Relaxed structures from a DFT study of N on Se's site next to a vacancy of Se in ZnSe (F-43m)

They can include metastable forms, forms that only their symmetry keeps from distorting, and reference structures, such as a clean host or a free molecule. Many lattices were held, and may come from another functional. Learned potentials proposed many of the starting structures, and made any amorphous part.

A supercell with the defect (1 N, 106 Se and 108 Zn atoms, charge -1), relaxed in r2SCAN:
215
Lattice="0 16.9995 0 -16.9995 0 0 0 0 16.9995" pbc="T T T"
Zn -14.169 2.841 0.001
Zn -8.496 2.829 0.007
Zn -2.819 2.817 0.015
Zn -16.995 5.701 0.019
Zn -11.332 5.684 0.003
Zn -5.635 5.694 0.022
Zn -14.168 8.55 0
Zn -8.492 8.517 0.014
Zn -11.359 11.325 0.009
Zn -2.796 14.128 0.021
Zn -8.491 14.16 0.011
Zn -11.367 16.962 0.009
Zn -5.649 16.986 0.013
Zn -2.75 8.662 0.115
Zn -5.578 11.367 0.093
Zn -14.353 13.868 0.186
Zn -16.724 11.634 0.289
Se -15.577 1.412 1.411
Se -9.923 1.405 1.414
Se -4.205 1.368 1.443
Se -12.755 4.266 1.42
Se -7.069 4.253 1.422
Se -1.412 4.257 1.418
Se -15.599 7.135 1.432
Se -9.937 7.118 1.43
Se -4.204 7.136 1.422
Se -7.067 9.933 1.427
Se -12.835 10.005 1.444
N -15.518 12.772 1.352
Se -9.921 12.752 1.416
Se -12.803 15.518 1.376
Se -1.326 15.505 1.435
Se -7.067 15.574 1.427
Se -1.366 10.159 1.54
Se -4.119 12.731 1.548
Zn -16.454 14.154 2.287
Zn -14.452 11.633 2.557
Zn -16.992 2.831 2.823
Zn -11.334 2.841 2.827
Zn -5.644 2.811 2.83
Zn -14.183 5.704 2.828
Zn -8.5 5.687 2.83
Zn -2.816 5.692 2.842
Zn -5.625 8.543 2.845
Zn -11.397 8.566 2.819
Zn -0.005 8.606 2.84
Zn -8.498 11.35 2.834
Zn -11.358 14.177 2.829
Zn -5.617 14.164 2.837
Zn -14.143 16.973 2.814
Zn -8.49 16.996 2.832
Zn -2.786 16.909 2.868
Zn -2.558 11.597 3.289
Se -12.751 1.411 4.239
Se -1.406 1.408 4.238
Se -15.585 4.257 4.243
Se -9.917 4.259 4.25
Se -4.241 4.253 4.242
Se -7.068 7.103 4.243
Se -1.409 7.121 4.243
Se -9.924 9.927 4.241
Se -15.706 10.16 4.199
Se -12.817 12.74 4.164
Se -15.602 15.506 4.16
Se -9.916 15.581 4.243
Se -7.035 1.372 4.258
Se -12.809 7.153 4.253
Se -4.21 9.963 4.267
Se -7.071 12.749 4.251
Se -4.102 15.422 4.287
Zn -0.463 11.595 5.387
Zn -2.526 13.616 5.357
Zn -8.482 2.814 5.648
Zn -11.374 5.697 5.643
Zn -0.006 5.688 5.649
Zn -14.278 8.665 5.584
Zn -11.386 11.358 5.602
Zn -14.186 14.129 5.631
Zn -5.571 16.9 5.633
Zn -0.034 16.915 5.622
Zn -14.185 2.818 5.651
Zn -2.821 2.828 5.651
Zn -5.667 5.666 5.657
Zn -8.513 8.505 5.657
Zn -2.85 8.508 5.682
Zn -5.663 11.318 5.691
Zn -8.498 14.156 5.655
Zn -11.341 16.985 5.658
Se -1.453 15.422 6.935
Se -15.609 1.369 7.039
Se -15.588 7.136 7.036
Se -1.434 9.963 7.043
Se -15.715 12.73 6.951
Se -4.21 12.736 7.044
Se -9.917 1.412 7.073
Se -4.227 1.39 7.061
Se -7.08 4.243 7.078
Se -12.765 4.251 7.069
Se -1.411 4.253 7.073
Se -9.931 7.087 7.076
Se -4.256 7.076 7.089
Se -12.782 9.95 7.051
Se -7.097 9.91 7.089
Se -9.94 12.746 7.056
Se -12.775 15.566 7.057
Se -7.069 15.572 7.069
Zn -14.258 11.365 8.411
Zn 0 14.168 8.449
Zn -2.797 16.901 8.404
Zn -11.34 2.835 8.486
Zn -5.649 2.815 8.483
Zn 0.002 2.812 8.475
Zn -14.189 5.698 8.466
Zn -8.505 5.668 8.491
Zn -2.825 5.667 8.5
Zn -11.361 8.524 8.475
Zn -5.673 8.499 8.505
Zn -0.007 8.544 8.456
Zn -8.518 11.341 8.49
Zn -2.854 11.32 8.499
Zn -11.35 14.164 8.482
Zn -5.632 14.151 8.466
Zn -14.178 16.99 8.483
Zn -8.49 16.99 8.482
Se -12.757 1.415 9.905
Se -7.077 1.411 9.91
Se -1.423 1.373 9.867
Se -9.92 4.25 9.912
Se -4.244 4.242 9.914
Se -15.589 4.254 9.901
Se -12.761 7.091 9.906
Se -7.087 7.079 9.921
Se -1.409 7.104 9.9
Se -15.592 9.933 9.9
Se -9.93 9.921 9.913
Se -4.256 9.91 9.93
Se -12.792 12.741 9.872
Se -7.073 12.749 9.906
Se -1.416 12.75 9.903
Se -15.592 15.574 9.901
Se -9.918 15.577 9.905
Se -4.234 15.572 9.902
Zn -14.174 2.835 11.331
Zn -8.496 2.831 11.327
Zn -2.813 2.81 11.314
Zn -11.343 5.673 11.326
Zn -5.656 5.667 11.339
Zn 0.001 5.686 11.332
Zn -14.18 8.512 11.326
Zn -8.503 8.51 11.334
Zn -2.823 8.504 11.345
Zn -11.36 11.347 11.321
Zn -5.659 11.34 11.349
Zn -0.003 11.35 11.33
Zn -14.177 14.154 11.325
Zn -8.498 14.159 11.329
Zn -2.821 14.152 11.333
Zn -11.336 16.996 11.325
Zn -5.65 16.99 11.323
Zn 0 16.995 11.323
Se -9.915 1.416 12.748
Se -12.755 4.255 12.748
Se -9.918 7.085 12.75
Se -12.759 9.922 12.75
Se -12.753 15.579 12.744
Se -15.58 1.405 12.756
Se -4.24 1.412 12.75
Se -7.079 4.249 12.753
Se -1.417 4.259 12.751
Se -15.598 7.118 12.769
Se -4.243 7.088 12.764
Se -7.08 9.921 12.762
Se -1.408 9.926 12.758
Se -4.223 12.745 12.773
Se -15.583 12.751 12.755
Se -9.924 12.751 12.757
Se -7.072 15.577 12.751
Se -1.411 15.581 12.75
Zn -16.993 2.838 14.166
Zn -11.337 2.837 14.167
Zn -5.651 2.836 14.173
Zn -14.17 5.688 14.163
Zn -8.496 5.673 14.172
Zn -2.811 5.698 14.206
Zn -11.336 8.509 14.168
Zn -5.642 8.525 14.196
Zn -16.985 8.565 14.232
Zn -14.176 11.325 14.197
Zn -8.486 11.347 14.192
Zn -2.767 11.359 14.22
Zn -16.996 14.177 14.194
Zn -11.358 14.165 14.189
Zn -5.649 14.162 14.182
Zn -14.175 16.959 14.204
Zn -8.493 16.996 14.171
Zn -2.825 16.989 14.173
Se -12.751 1.417 15.584
Se -7.07 1.414 15.59
Se -1.406 1.411 15.585
Se -15.587 4.266 15.586
Se -9.915 4.254 15.588
Se -4.236 4.252 15.598
Se -12.756 7.098 15.589
Se -7.074 7.091 15.594
Se -1.42 7.152 15.643
Se -9.916 9.922 15.591
Se -4.217 9.95 15.617
Se -7.039 12.742 15.626
Se -12.779 12.753 15.613
Se -15.543 15.517 15.639
Se -9.912 15.579 15.586
Se -4.223 15.565 15.608
Se -15.611 10.005 15.669
Se -1.331 12.739 15.651
Zn -16.982 16.974 16.978
